Calculated properties

## initially bare amorphous HfO2, after replacing 0.8 O per nm² by S, 1.20 nm² cell
rev-vdW-DF2//r2SCAN+rVV10 results
remark: one patch of a glass that a learned potential made
shift of the vacuum level from the unmodified surface (against the potential deep in the slab): 0.05 eV